Simulation summary

## rhombohedral Pb1 Pd5 Si1 (#160), cell parameters taken from Pd5PbGe
PBE results
calculated band gap: 0.00 eV

## B2 W0.5Mo0.5
LDA results
volume: 15.2 Å3/atom

## Al3P2Sb (P3m1)
PBEsol results
C44: 32.36 GPa
Poisson's ratio (Voigt–Reuss–Hill average): 0.278
Vickers hardness HV from an empirical formula: 5.622 GPa
polycrystalline longitudinal elastic wave velocity vl: 6.184 km/s
transverse acoustic velocity vT in polycrystalline form: 3.431 km/s
θD from the mean sound velocity: 399.2 K

## β-NaS, +1% (0001) biaxial strain
PBEsol results
(0001) out-of-plane strain: -0.448 %

## tetragonal Mn1 Te2 Zn1 (#115)
PBEsol results
remark: not the ground state
volume: 28.9 Å3/atom

## cubic Ba1 Cd1 Fe1 H6 (#216)
PBEsol results
remark: doubtful
hole effective mass (harmonic mean over directions): 6.950 m0

## monoclinic Co1 Ni1 Pt2 Si4 (#6), at p = 1.5 GPa
MACE-MPA-0 (machine-learned potential) results
volume: 13.4 Å3/atom

## A-La2O3, +0.75% (0001) biaxial strain
GW (G0W0@PBEsol) results
calculated minimum vertical band gap: 5.497 eV
experimental value: La2O3 (C-form, Ia-3): optical gap = 5.6 eV (film, onset of strong absorption, UV absorption edge)

## Bi2 I2 Te1, freestanding sheet
r2SCAN results
near-Fermi-level density of states (DOS, window half-width ≈ 0.2 eV): 0.546 states/eV per atom

## hexagonal Sb2Te
r2SCAN results
remark: doubtful
near-Fermi-level density of states (DOS, window half-width ≈ 0.2 eV): 0.095 states/eV per atom

## tetragonal Cd1 O2 Sn1 (#99)
PBE+D3(BJ) results
electron effective mass m*: 0.37 m0

## monoclinic As1 B3 N1 P1 (#8)
GFN1-xTB (tight binding) results
remark: without LO-TO splitting
highest phonon wavenumber at q = 0 (without LO–TO splitting): 919 cm-1

## Nb6Mn16Ge7 (Fm-3m)
PBE results
volume: 13.4 Å3/atom

## chalcopyrite MgSiP2 (#122)
PBE results
D_calc: 2.244 g/cm3
average nearest-neighbor distance ⟨dNN⟩: 2.338 Å
a-axis length: 5.746 Å
c-axis lattice parameter: 10.25 Å
average distance from the P site to its 2 nearest neighbors: 2.265 Å
experimental value: density = 2.3 g/cm³ (chalcopyrite, 298 K, X-ray), a = 5.72, c = 10.12 Å (chalcopyrite, 298 K)

## rhombohedral LiNbO3 (#161), uniaxial [11-20] strain of +0.8%
PBE results
calculated band gap: 3.53 eV
experimental value: unstrained LiNbO3 (R3c): band gap = 4.0 eV (approximate value)

## H1 P1 S3 Sn1, freestanding sheet
HSEsol results
VBM depth below vacuum: 6.29 eV

## tetragonal Cr2 Mg1 O4 (#141)
PBE results
E_form: -2.25 eV atom⁻¹
experimental value: Cr2 Mg1 O4 (spinel, Fd-3m): formation enthalpy = -1771.1 kJ/mol, or -2.6223 eV/atom (298 K)

## trigonal Ca1 Cd2 P1 Sb1 (#156)
MACE-MPA-0 (machine-learned potential) results
E_form: -0.49 eV atom⁻¹

## trigonal Ga1 N3 Sc1 Y1 (#156)
optB88-vdW results
volume: 11.9 Å3/atom

## hexagonal Al1 Ti1 (#187), (11-20) biaxial strain, ε∥ = +1.6%, ε⊥ = 0
PBE results
lowest q = 0 optical phonon frequency ν_opt (minus sign if imaginary): 165.2 cm-1

## AsSbSeTe2, sheet
LDA results
remark: doubtful
VBM depth below vacuum: 5.58 eV

## orthorhombic Hf1 O4 Sn1 (#65), strained +1.5% in shear between [010] and [001]
PET-OMat-S (machine-learned potential) results
lowest q = 0 optical phonon frequency ν_opt (minus sign if imaginary): 70.03 cm-1

## orthorhombic O9 Pb3 Sn1 Ti2 (#25)
SevenNet-l3i5 (machine-learned potential) results
VRH shear modulus G: 30.26 GPa
modulus of elasticity (Hill average): 77.99 GPa
Poisson's ratio (Voigt–Reuss–Hill average): 0.289
polycrystalline longitudinal elastic wave velocity vl: 3.712 km/s
transverse acoustic velocity vT in polycrystalline form: 2.023 km/s
θD from the mean sound velocity: 274.4 K

## A15 Nb3Sb
PET-OMAD-S (machine-learned potential) results
E_form: -0.33 eV atom⁻¹

## tetragonal Bi1 O2 Tb2 (#139), +3% (100) biaxial strain
PBE results
remark: doubtful
total energy per atom referenced to zero strain: 9.515 meV atom⁻¹

## orthorhombic As1 B1 In1 Sb1 (#25)
PBE results
volume: 23.8 Å3/atom

## trigonal Re1 S3 Te1 Zr1 (#156), +2.4% (0001) biaxial strain
PBE results
near-Fermi-level density of states (DOS, window half-width ≈ 0.2 eV): 0.689 states/eV per atom

## β-SbO2 (#15), uniaxial [001] strain of +1.6%
PET-OMat-S (machine-learned potential) results
total energy per atom referenced to zero strain: 0.968 meV atom⁻¹
axial stress under uniaxial loading (tensile positive): 1.592 GPa

## rhombohedral La1 Ni3 (#166), uniaxial [1-100] strain of -2%
PET-OMat-S (machine-learned potential) results
total energy per atom referenced to zero strain: 2.111 meV atom⁻¹
axial stress under uniaxial loading (tensile positive): -2.239 GPa

## orthorhombic Ni1 Pt1 Rh1 Ru1 (#47)
revPBE results
calculated band gap: 0.00 eV

## LiLaTi2O6 (I-42m)
RPBE results
remark: doubtful
electron effective mass m*: 0.74 m0

## monoclinic Mo3 Ta2 W2 (#12)
PBEsol results
volume: 16.0 Å3/atom